Measurements on TaGe2 (CrSi2 type, P6222) find a density of 11.392 g/cm³ (X-ray density).
Q: What does r2SCAN give for TaGe2 (C2/m)?
A: The D_calc is 10.15 g/cm^3, the mean nearest-neighbour (NN) spacing is 2.666 Å, the cell parameter a is 9.720 Å, the lattice constant b is 2.907 Å, the unit-cell edge length c is 8.389 Å and the conventional-cell β is 115.7 degrees.

Task: estimate the PET-OMAD-S (machine-learned potential) result for Mo4Nb2Ti (#160).
Answer: lowest optical phonon frequency at Γ (imaginary shown as negative) 20.24 cm⁻¹

Q: What does PBEsol give for PdMo8 (#139)?
A: The volume is 15.3 A^3/atom.

Q: What does HSE06 give for TiZrFr8Te8 (#38)?
A: The calculated band gap Eg is 2.61 eV.

Task: estimate the rev-vdW-DF2 result for Mg3Sn4GeO8 (Pm) (at 6 GPa).
Answer: volume 14.3 A^3/atom

As measured, unstrained SiC (6H, P63mc) has a hole mass of 1 m_e. As measured, unstrained SiC (cubic, F-43m) has a smallest direct gap of 6.0 eV (300 K).
Q: What does HSE06 give for 6H-SiC (P63mc) (+1.8% shear strain between [11-20] and [1-100])?
A: The calculated direct band gap is 4.102 eV, the harmonic mean of the directional hole effective masses is 0.659 mₑ, the strain energy is 2.141 meV per atom and the tangential stress is 3.712 GPa.

Q: What does PET-OMat-S (machine-learned potential) give for FeS (#187) (in the unit cell of TiS)?
A: The Voigt–Reuss–Hill shear modulus is 41.90 GPa, the polycrystalline Young's modulus (Hill) is 86.05 GPa, the elastic tensor component C11 is 90.47 GPa, the elastic tensor component C12 is 5.96 GPa, the elastic tensor component C13 is -15.86 GPa and the elastic tensor component C33 is 145.9 GPa.

Q: What does PBEsol give for PtCoBa2N (#123) (under an applied pressure of 6 GPa)?
A: The electronic density of states near the Fermi level (within about 0.4 eV) is 0.425 states/eV per atom and the largest local magnetic moment (spin contribution) is 0.685 Bohr magnetons.

Task: estimate the PET-OMat-S (machine-learned potential) result for CoIrSc2 (#225).
Answer: configurational energy relative to the ordered P4/mmm structure containing 67% unlike pairs -16.37 meV per atom

Task: estimate the PBEsol result for YRh2Al2 (I4/mmm) (on the lattice of YCo2Al2).
Answer: elastic tensor component C33 278.2 GPa, elastic tensor component C44 38.81 GPa, VRH Poisson's ratio 0.431, longitudinal sound speed in the polycrystalline material 5.814 km s⁻¹, polycrystalline transverse sound velocity 2.024 km s⁻¹ and Debye temperature ΘD from the average sound velocity 274.2 K

Task: estimate the HSE06 result for BaLi2AsP (#107).
Answer: calculated band gap Eg 0.85 eV

Task: estimate the PET-OMat-S (machine-learned potential) result for Sn2AuNi9 (#123).
Answer: Voigt–Reuss–Hill shear modulus 65.37 GPa, polycrystalline Young's modulus (Hill) 173.6 GPa, elastic tensor component C11 223.6 GPa, elastic tensor component C12 141.6 GPa, elastic tensor component C13 139.0 GPa and elastic tensor component C33 225.4 GPa

Task: estimate the LDA result for MoNb2TaS8 (#25) (under an applied pressure of 1 GPa).
Answer: calculated band gap Eg 0.00 eV

Q: What does PET-MAD-S 1.6 (machine-learned potential) give for BiSn3Cu4Ba2 (#115) (-2% equibiaxial strain in (100))?
A: The volume is 23.6 A^3/atom.

Task: estimate the r2SCAN result for PtLaSbO6 (#162).
Answer: volume 14.1 A^3/atom

Task: estimate the r2SCAN result for Cu2Co3PtAl2 (Pmmm) (on the lattice of Ir2Co3PtAl2).
Answer: net magnetization 0.61 μ_B/atom

When CuCNS (β, R3m) is measured, the optical gap is 3.6 eV (p-type, absorption edge at 345 nm, diffuse reflectance).
Task: estimate the DSH result for beta-CuCNS (#160) (-1.6% uniaxial strain parallel to [11-20]).
Answer: calculated band gap Eg 4.68 eV

Q: What does r2SCAN give for Sb4Ta2O11 (P-1)?
A: The harmonic mean of the directional hole effective masses is 2.411 mₑ.

Task: estimate the r2SCAN result for SrVSb2 (R-3m) (on the lattice of SrZrSb2).
Answer: net magnetization 0.39 μ_B/atom

Q: What does PET-OMAD-S (machine-learned potential) give for Ti4Si3Ge (P2/m) (+1.5% uniaxial strain along [100])?
A: The volume is 14.6 A^3/atom.

Q: What does PBEsol give for TaCo2 (Fd-3m) (on the lattice of PuCo2)?
A: The electronic density of states near the Fermi level (within about 0.2 eV) is 1.548 states/eV per atom, the spin polarization near EF is -30.10 % and the largest local magnetic moment (spin contribution) is 0.510 Bohr magnetons.

Task: estimate the rev-vdW-DF2 result for SnHfSe2Te2 (#156).
Answer: electronic density of states near the Fermi level (within about 0.4 eV) 0.344 states/eV per atom

Q: What does LDA give for LaMg2Ba (#225) (in the unit cell of CaMg2La)?
A: The electronic density of states near the Fermi level (within about 0.2 eV) is 1.056 states/eV per atom and the average Fermi velocity is 3.591 10⁵ m/s.

Task: estimate the PBEsol result for Ni2PtFeCo2 (#99).
Answer: D_calc 11.71 g/cm^3, mean nearest-neighbour (NN) spacing 2.478 Å, cell parameter a 2.558 Å, unit-cell edge length c 10.54 Å and average distance from the Co site to its 12 nearest neighbors 2.518 Å

Q: What does PBEsol give for SnGe6Se3S2Te2 (#44)?
A: The volume is 23.2 A^3/atom.

Q: What does DD-RSH-CAM give for LiH3NCl (#4)?
A: The calculated band gap Eg is 9.02 eV.

Q: What does LDA give for a two-dimensional (2D) nanosheet of Ti2ZrHfSe8 (ΔL/L0 = +1% along the in-plane direction orthogonal to a shortest lattice vector, other dimensions clamped) (remark: doubtful)?
A: The E_vac − EF is 5.63 eV.

Q: What does PBEsol give for VZr2HfN4 (#5) (in the ferromagnetic phase)?
A: The net magnetization is 0.14 μ_B/atom.

Task: estimate the PBEsol result for PbPdTi (#216).
Answer: electron effective mass 0.85 mₑ

Q: What does r2SCAN give for Cu7Zn (#225)?
A: The electronic density of states near the Fermi level (within about 0.2 eV) is 0.297 states/eV per atom.

Task: estimate the PBEsol result for CdZnRh8Mg6 (#65).
Answer: heat of formation -0.34 eV/atom

Task: estimate the PET-MAD-S 1.6 (machine-learned potential) result for Sn2Li2La3 (#71) (+2.4% equibiaxial strain in (001)).
Answer: volume 29.8 A^3/atom